DFT results

compound; space group; system; method; result
LiPdH; P-6m2; element: Pd; a learned potential, harmonic, on a structure that the potential relaxed and DFT didn't; "lowest optical phonon at Γ (negative if imaginary) by a learned potential 191 cm⁻¹; highest phonon at Γ without the LO shift by a learned potential 1219 cm⁻¹; lowest phonon among the waves that double the cell (negative if imaginary) by a learned potential 47 cm⁻¹; most imaginary phonon (negative, or 0 if there is none) by a learned potential 0 cm⁻¹; top of the phonon spectrum by a learned potential 1411 cm⁻¹; mean phonon frequency by a learned potential 492 cm⁻¹"
AgCdTlP₄; I-4m2; element: Tl; a learned potential, harmonic, on a structure that the potential relaxed and DFT didn't; "lowest optical phonon at Γ (negative if imaginary) by a learned potential -28 cm⁻¹; highest phonon at Γ without the LO shift by a learned potential 486 cm⁻¹; lowest phonon among the waves that double the cell (negative if imaginary) by a learned potential -23 cm⁻¹; most imaginary phonon (negative, or 0 if there is none) by a learned potential -28 cm⁻¹; top of the phonon spectrum by a learned potential 486 cm⁻¹"
BaPdH₂; P4/mmm; element: H; PET-MAD, harmonic (on a structure that the potential relaxed and DFT didn't); "lowest optical phonon at Γ (negative if imaginary) by a learned potential 102 cm⁻¹; highest phonon at Γ without the LO shift by a learned potential 936 cm⁻¹; lowest phonon among the waves that double the cell (negative if imaginary) by a learned potential -638 cm⁻¹; most imaginary phonon (negative, or 0 if there is none) by a learned potential -638 cm⁻¹; top of the phonon spectrum by a learned potential 947 cm⁻¹"
AgBe₃AlS₅; R3m; -; a learned potential, harmonic, on a structure that the potential relaxed and DFT didn't; "lowest optical phonon at Γ (negative if imaginary) by a learned potential -21 cm⁻¹; highest phonon at Γ without the LO shift by a learned potential 642 cm⁻¹; lowest phonon among the waves that double the cell (negative if imaginary) by a learned potential -22 cm⁻¹; most imaginary phonon (negative, or 0 if there is none) by a learned potential -22 cm⁻¹; top of the phonon spectrum by a learned potential 674 cm⁻¹"
KSrLaO₃; Imm2; -; a learned potential, harmonic, on a structure that the potential relaxed and DFT didn't; "lowest optical phonon at Γ (negative if imaginary) by a learned potential 102 cm⁻¹; highest phonon at Γ without the LO shift by a learned potential 423 cm⁻¹; lowest phonon among the waves that double the cell (negative if imaginary) by a learned potential 53 cm⁻¹; most imaginary phonon (negative, or 0 if there is none) by a learned potential 0 cm⁻¹; top of the phonon spectrum by a learned potential 495 cm⁻¹; mean phonon frequency by a learned potential 229 cm⁻¹"
HgInGa₃; I4mm; -; a learned potential, harmonic, on a structure that the potential relaxed and DFT didn't; "lowest optical phonon at Γ (negative if imaginary) by a learned potential -4 cm⁻¹; highest phonon at Γ without the LO shift by a learned potential 194 cm⁻¹; lowest phonon among the waves that double the cell (negative if imaginary) by a learned potential -9 cm⁻¹; most imaginary phonon (negative, or 0 if there is none) by a learned potential -13 cm⁻¹; top of the phonon spectrum by a learned potential 217 cm⁻¹"
BaRu₂Sb₂; I4/mmm; element: Sb; a learned potential, harmonic, on a structure that the potential relaxed and DFT didn't; "lowest optical phonon at Γ (negative if imaginary) by a learned potential 96 cm⁻¹; highest phonon at Γ without the LO shift by a learned potential 246 cm⁻¹; lowest phonon among the waves that double the cell (negative if imaginary) by a learned potential 55 cm⁻¹; most imaginary phonon (negative, or 0 if there is none) by a learned potential 0 cm⁻¹; top of the phonon spectrum by a learned potential 246 cm⁻¹; mean phonon frequency by a learned potential 147 cm⁻¹"
Ge4Ir2S5; Cmc21; -; a learned potential, harmonic, on a structure that the potential relaxed and DFT didn't; "lowest optical phonon at Γ (negative if imaginary) by a learned potential 72 cm⁻¹; highest phonon at Γ without the LO shift by a learned potential 413 cm⁻¹; lowest phonon among the waves that double the cell (negative if imaginary) by a learned potential 35 cm⁻¹; most imaginary phonon (negative, or 0 if there is none) by a learned potential 0 cm⁻¹; top of the phonon spectrum by a learned potential 413 cm⁻¹; mean phonon frequency by a learned potential 238 cm⁻¹"
Ti₂CuH₃; P4/nmm; element: H; PET-MAD, harmonic (on a structure that the potential relaxed and DFT didn't); "lowest optical phonon at Γ (negative if imaginary) by a learned potential 97 cm⁻¹; highest phonon at Γ without the LO shift by a learned potential 1322 cm⁻¹; lowest phonon among the waves that double the cell (negative if imaginary) by a learned potential 34 cm⁻¹; most imaginary phonon (negative, or 0 if there is none) by a learned potential 0 cm⁻¹; top of the phonon spectrum by a learned potential 1332 cm⁻¹; mean phonon frequency by a learned potential 694 cm⁻¹"
Hf₂BeZnB; Amm2; element: Zn; PET-MAD, harmonic (on a structure that the potential relaxed and DFT didn't); "lowest optical phonon at Γ (negative if imaginary) by a learned potential 125 cm⁻¹; highest phonon at Γ without the LO shift by a learned potential 729 cm⁻¹; lowest phonon among the waves that double the cell (negative if imaginary) by a learned potential 70 cm⁻¹; most imaginary phonon (negative, or 0 if there is none) by a learned potential 0 cm⁻¹; top of the phonon spectrum by a learned potential 729 cm⁻¹; mean phonon frequency by a learned potential 281 cm⁻¹"
SrCu₃P₃; Pm-3n; element: Sr; a learned potential, harmonic, on a structure that the potential relaxed and DFT didn't; "lowest optical phonon at Γ (negative if imaginary) by a learned potential -57 cm⁻¹; highest phonon at Γ without the LO shift by a learned potential 412 cm⁻¹; lowest phonon among the waves that double the cell (negative if imaginary) by a learned potential -83 cm⁻¹; most imaginary phonon (negative, or 0 if there is none) by a learned potential -86 cm⁻¹; top of the phonon spectrum by a learned potential 412 cm⁻¹"
Cs₆OI₂; Fm-3m; element: Cs; PET-OMAD, harmonic (on a structure that the potential relaxed and DFT didn't); "lowest optical phonon at Γ (negative if imaginary) by a learned potential -16 cm⁻¹; highest phonon at Γ without the LO shift by a learned potential 174 cm⁻¹; lowest phonon among the waves that double the cell (negative if imaginary) by a learned potential -21 cm⁻¹; most imaginary phonon (negative, or 0 if there is none) by a learned potential -21 cm⁻¹; top of the phonon spectrum by a learned potential 184 cm⁻¹"
BaLaBiSeS₃; Pnma; -; a learned potential, harmonic, on a structure that the potential relaxed and DFT didn't; "lowest optical phonon at Γ (negative if imaginary) by a learned potential 25 cm⁻¹; highest phonon at Γ without the LO shift by a learned potential 295 cm⁻¹; lowest phonon among the waves that double the cell (negative if imaginary) by a learned potential 23 cm⁻¹; most imaginary phonon (negative, or 0 if there is none) by a learned potential 0 cm⁻¹; top of the phonon spectrum by a learned potential 297 cm⁻¹; mean phonon frequency by a learned potential 148 cm⁻¹"
Li₆BaZn₂; P-3m1; element: Ba; PET-OMat, harmonic (on a structure that the potential relaxed and DFT didn't); "lowest optical phonon at Γ (negative if imaginary) by a learned potential 34 cm⁻¹; highest phonon at Γ without the LO shift by a learned potential 375 cm⁻¹; lowest phonon among the waves that double the cell (negative if imaginary) by a learned potential -14 cm⁻¹; most imaginary phonon (negative, or 0 if there is none) by a learned potential -39 cm⁻¹; top of the phonon spectrum by a learned potential 386 cm⁻¹"
RbSbCl₂F₂; C2/c; -; a learned potential, harmonic, on a structure that the potential relaxed and DFT didn't; "lowest optical phonon at Γ (negative if imaginary) by a learned potential 35 cm⁻¹; highest phonon at Γ without the LO shift by a learned potential 569 cm⁻¹; lowest phonon among the waves that double the cell (negative if imaginary) by a learned potential -12 cm⁻¹; most imaginary phonon (negative, or 0 if there is none) by a learned potential -12 cm⁻¹; top of the phonon spectrum by a learned potential 580 cm⁻¹"
CaInSn; P63mc; -; a learned potential, harmonic, on a structure that the potential relaxed and DFT didn't; "lowest optical phonon at Γ (negative if imaginary) by a learned potential 45 cm⁻¹; highest phonon at Γ without the LO shift by a learned potential 180 cm⁻¹; lowest phonon among the waves that double the cell (negative if imaginary) by a learned potential -23 cm⁻¹; most imaginary phonon (negative, or 0 if there is none) by a learned potential -23 cm⁻¹; top of the phonon spectrum by a learned potential 187 cm⁻¹"
LaNi₅H₄; P3m1; element: H; PET-MAD, harmonic (on a structure that the potential relaxed and DFT didn't); "lowest optical phonon at Γ (negative if imaginary) by a learned potential 60 cm⁻¹; highest phonon at Γ without the LO shift by a learned potential 1486 cm⁻¹; lowest phonon among the waves that double the cell (negative if imaginary) by a learned potential 16 cm⁻¹; most imaginary phonon (negative, or 0 if there is none) by a learned potential 0 cm⁻¹; top of the phonon spectrum by a learned potential 1488 cm⁻¹; mean phonon frequency by a learned potential 553 cm⁻¹"
YNiGa4; Cmcm; element: Ni; a learned potential, harmonic, on a structure that the potential relaxed and DFT didn't; "lowest optical phonon at Γ (negative if imaginary) by a learned potential 73 cm⁻¹; highest phonon at Γ without the LO shift by a learned potential 281 cm⁻¹; lowest phonon among the waves that double the cell (negative if imaginary) by a learned potential 41 cm⁻¹; most imaginary phonon (negative, or 0 if there is none) by a learned potential 0 cm⁻¹; top of the phonon spectrum by a learned potential 282 cm⁻¹; mean phonon frequency by a learned potential 152 cm⁻¹"
Lu₇Y₂Pd₆Cu; P4mm; element: Y; a learned potential, harmonic, on a structure that the potential relaxed and DFT didn't; "lowest optical phonon at Γ (negative if imaginary) by a learned potential 21 cm⁻¹; highest phonon at Γ without the LO shift by a learned potential 142 cm⁻¹; lowest phonon among the waves that double the cell (negative if imaginary) by a learned potential 11 cm⁻¹; most imaginary phonon (negative, or 0 if there is none) by a learned potential 0 cm⁻¹; top of the phonon spectrum by a learned potential 164 cm⁻¹; mean phonon frequency by a learned potential 95 cm⁻¹"
NaCa₃SbO₆; R-3c; element: Sb; a learned potential, harmonic, on a structure that the potential relaxed and DFT didn't; "lowest optical phonon at Γ (negative if imaginary) by a learned potential 126 cm⁻¹; highest phonon at Γ without the LO shift by a learned potential 697 cm⁻¹; lowest phonon among the waves that double the cell (negative if imaginary) by a learned potential 82 cm⁻¹; most imaginary phonon (negative, or 0 if there is none) by a learned potential 0 cm⁻¹; top of the phonon spectrum by a learned potential 720 cm⁻¹; mean phonon frequency by a learned potential 332 cm⁻¹"
AgPd₃O₃; Pmm2; -; a learned potential, harmonic, on a structure that the potential relaxed and DFT didn't; "lowest optical phonon at Γ (negative if imaginary) by a learned potential 41 cm⁻¹; highest phonon at Γ without the LO shift by a learned potential 657 cm⁻¹; lowest phonon among the waves that double the cell (negative if imaginary) by a learned potential 22 cm⁻¹; most imaginary phonon (negative, or 0 if there is none) by a learned potential 0 cm⁻¹; top of the phonon spectrum by a learned potential 657 cm⁻¹; mean phonon frequency by a learned potential 308 cm⁻¹"
ZrTiTc; I4mm; -; a learned potential, harmonic, on a structure that the potential relaxed and DFT didn't; "lowest optical phonon at Γ (negative if imaginary) by a learned potential 145 cm⁻¹; highest phonon at Γ without the LO shift by a learned potential 291 cm⁻¹; lowest phonon among the waves that double the cell (negative if imaginary) by a learned potential 56 cm⁻¹; most imaginary phonon (negative, or 0 if there is none) by a learned potential 0 cm⁻¹; top of the phonon spectrum by a learned potential 291 cm⁻¹; mean phonon frequency by a learned potential 167 cm⁻¹"
LiZr₂TcIn₂; P4/mmm; -; a learned potential, harmonic, on a structure that the potential relaxed and DFT didn't; "lowest optical phonon at Γ (negative if imaginary) by a learned potential 67 cm⁻¹; highest phonon at Γ without the LO shift by a learned potential 327 cm⁻¹; lowest phonon among the waves that double the cell (negative if imaginary) by a learned potential 26 cm⁻¹; most imaginary phonon (negative, or 0 if there is none) by a learned potential 0 cm⁻¹; top of the phonon spectrum by a learned potential 342 cm⁻¹; mean phonon frequency by a learned potential 165 cm⁻¹"
NbCoP2; P63/mmc; element: Co, at: M; PET-OMAD, harmonic (on a structure that the potential relaxed and DFT didn't); "lowest optical phonon at Γ (negative if imaginary) by a learned potential 127 cm⁻¹; highest phonon at Γ without the LO shift by a learned potential 368 cm⁻¹; lowest phonon among the waves that double the cell (negative if imaginary) by a learned potential 70 cm⁻¹; most imaginary phonon (negative, or 0 if there is none) by a learned potential 0 cm⁻¹; top of the phonon spectrum by a learned potential 391 cm⁻¹; mean phonon frequency by a learned potential 258 cm⁻¹"
Pt4SiH2; P4/mmm; element: H, at: M; a learned potential, harmonic, on a structure that the potential relaxed and DFT didn't; "lowest optical phonon at Γ (negative if imaginary) by a learned potential 73 cm⁻¹; highest phonon at Γ without the LO shift by a learned potential 764 cm⁻¹; lowest phonon among the waves that double the cell (negative if imaginary) by a learned potential 13 cm⁻¹; most imaginary phonon (negative, or 0 if there is none) by a learned potential 0 cm⁻¹; top of the phonon spectrum by a learned potential 770 cm⁻¹; mean phonon frequency by a learned potential 290 cm⁻¹"
Zr2PdN; Cmcm; -; PET-MAD, harmonic (on a structure that the potential relaxed and DFT didn't); "lowest optical phonon at Γ (negative if imaginary) by a learned potential 67 cm⁻¹; highest phonon at Γ without the LO shift by a learned potential 498 cm⁻¹; lowest phonon among the waves that double the cell (negative if imaginary) by a learned potential 39 cm⁻¹; most imaginary phonon (negative, or 0 if there is none) by a learned potential 0 cm⁻¹; top of the phonon spectrum by a learned potential 501 cm⁻¹; mean phonon frequency by a learned potential 229 cm⁻¹"
chalcopyrite silver gallium telluride; -; element: Ag; a learned potential, harmonic, on a structure that the potential relaxed and DFT didn't; "lowest optical phonon at Γ (negative if imaginary) by a learned potential 28 cm⁻¹; highest phonon at Γ without the LO shift by a learned potential 211 cm⁻¹; lowest phonon among the waves that double the cell (negative if imaginary) by a learned potential 27 cm⁻¹; most imaginary phonon (negative, or 0 if there is none) by a learned potential 0 cm⁻¹; top of the phonon spectrum by a learned potential 225 cm⁻¹; mean phonon frequency by a learned potential 120 cm⁻¹"
K2WSe4; Pnma; element: K; a learned potential, harmonic, on a structure that the potential relaxed and DFT didn't; "lowest optical phonon at Γ (negative if imaginary) by a learned potential 17 cm⁻¹; highest phonon at Γ without the LO shift by a learned potential 329 cm⁻¹; lowest phonon among the waves that double the cell (negative if imaginary) by a learned potential 13 cm⁻¹; most imaginary phonon (negative, or 0 if there is none) by a learned potential 0 cm⁻¹; top of the phonon spectrum by a learned potential 330 cm⁻¹; mean phonon frequency by a learned potential 125 cm⁻¹"
ZnBe₄S₅; Imm2; -; a learned potential, harmonic, on a structure that the potential relaxed and DFT didn't; "lowest optical phonon at Γ (negative if imaginary) by a learned potential 105 cm⁻¹; highest phonon at Γ without the LO shift by a learned potential 629 cm⁻¹; lowest phonon among the waves that double the cell (negative if imaginary) by a learned potential 63 cm⁻¹; most imaginary phonon (negative, or 0 if there is none) by a learned potential 0 cm⁻¹; top of the phonon spectrum by a learned potential 674 cm⁻¹; mean phonon frequency by a learned potential 372 cm⁻¹"
Li2CaPd3; P6/mmm; element: Ca; PET-MAD, harmonic (on a structure that the potential relaxed and DFT didn't); "lowest optical phonon at Γ (negative if imaginary) by a learned potential 50 cm⁻¹; highest phonon at Γ without the LO shift by a learned potential 485 cm⁻¹; lowest phonon among the waves that double the cell (negative if imaginary) by a learned potential 43 cm⁻¹; most imaginary phonon (negative, or 0 if there is none) by a learned potential 0 cm⁻¹; top of the phonon spectrum by a learned potential 497 cm⁻¹; mean phonon frequency by a learned potential 210 cm⁻¹"
YbNiIn4; Cmcm; element: Ni; a learned potential, harmonic, on a structure that the potential relaxed and DFT didn't; "lowest optical phonon at Γ (negative if imaginary) by a learned potential 48 cm⁻¹; highest phonon at Γ without the LO shift by a learned potential 215 cm⁻¹; lowest phonon among the waves that double the cell (negative if imaginary) by a learned potential 30 cm⁻¹; most imaginary phonon (negative, or 0 if there is none) by a learned potential 0 cm⁻¹; top of the phonon spectrum by a learned potential 215 cm⁻¹; mean phonon frequency by a learned potential 110 cm⁻¹"
KNaSO₄; Cmcm; -; a learned potential, harmonic, on a structure that the potential relaxed and DFT didn't; "lowest optical phonon at Γ (negative if imaginary) by a learned potential 60 cm⁻¹; highest phonon at Γ without the LO shift by a learned potential 1201 cm⁻¹; lowest phonon among the waves that double the cell (negative if imaginary) by a learned potential 22 cm⁻¹; most imaginary phonon (negative, or 0 if there is none) by a learned potential 0 cm⁻¹; top of the phonon spectrum by a learned potential 1222 cm⁻¹; mean phonon frequency by a learned potential 429 cm⁻¹"